Calculated properties

Calculations on V3Rh on gallium nitride (0001) with r²SCAN with HSE06 band edges (remark: this method failed its lab check) yield an n-SBH of 0.09 eV and a p-SBH of 3.07 eV. With r²SCAN+rVV10, we obtain for barium hexafluorostannate (01-12)/cubic cadmium sulfide (110) a separation work of 0.56 J/m2, a shortest film–substrate distance of 2.16 Å and an interface dipole potential step ΔV of 0.33 eV. With r²SCAN+rVV10, we obtain for ruthenium(0001)/silver copper sulfide (001) a shortest film–substrate distance of 2.35 Å and an interface dipole potential step ΔV of 0.66 eV. With r²SCAN+rVV10, we obtain for scandium trialuminide (111) on a corundum-type alumina(0001) substrate (remark: this method failed a lab check: a work of adhesion's change between two substrates) an ideal work of separation (W_sep) of 1.14 J/m2, a W_adh (upper limit 2 × metal surface energy) of 1.14 J/m2 and a contact angle of 104 degrees. Calculations on F-43m ZnTe(100) on F-43m GaSb(100), fit 2 with r²SCAN+rVV10 yield a valence-band edge of ZnTe above that of GaSb of -0.43 eV. Experiment gives the interface of GaSb with ZnTe a valence band offset of 0.34 eV (in size, crystalline ZnTe on GaSb(110), photoemission). With a dielectric-dependent hybrid with spin–orbit coupling, we obtain for the β-(Al0.25Ga0.75)2O3/β-AlGaO3 interface, coherently strained to (010)-oriented β-AlGaO3 a conduction-band edge of β-AlGaO3 above that of β-(Al0.25Ga0.75)2O3 of 0.645 eV, a calculated E_g(β-(Al0.25Ga0.75)2O3) of 5.673 eV and a calculated E_g(β-AlGaO3) of 6.405 eV. With r²SCAN, we obtain for crystalline ZrC on amorphous Al2O3 with 7 O/nm² between them (remark: a learned potential made the glass) a workfunction of the detached gate metal of 4.703 eV. With r²SCAN+rVV10, we obtain for C2/m Nb6C5(11-1) on I4/mcm CsN3(101) (remark: this method failed a lab check: work of separation) a separation work of 1.62 J/m2. Calculations on barium(110) on a C-terminated tungsten carbide (0001) substrate with r²SCAN+rVV10 yield an ideal work of separation (W_sep) of 3.30 J/m2, a W_adh (upper limit 2 × metal surface energy) of 0.80 J/m2, a contact angle of 0 degrees and a film–substrate separation of 2.01 Å. With HSE06 with spin–orbit coupling, we obtain for the AlGaSb (Al fraction 0.6875)/AlGaSb (Al fraction 0.0625) interface, coherently strained to (001)-oriented In0.0625Ga0.9375Sb a conduction-band edge of Al0.0625Ga0.9375Sb above that of Al0.6875Ga0.3125Sb of -0.474 eV, a valence-band edge of Al0.6875Ga0.3125Sb above that of Al0.0625Ga0.9375Sb of -0.300 eV, a calculated E_g(Al0.6875Ga0.3125Sb) of 1.365 eV and a calculated E_g(Al0.0625Ga0.9375Sb) of 0.591 eV. With r²SCAN+rVV10 with HSE06 band edges, we obtain for cubic zinc sulfide (110) contacted by Ti2GaC(0001) (remark: this method failed a lab check: a barrier's change between two metals on one substrate) an n-SBH of 0.75 eV and a p-SBH of 2.65 eV. With r²SCAN+rVV10, we obtain for InGaAs2(112) [zincblende (110)]/copper(I) bromide (110) a separation work of 0.84 J/m2, a shortest cross-interface distance d_min of 2.28 Å and an interfacial dipole shift of -0.25 eV.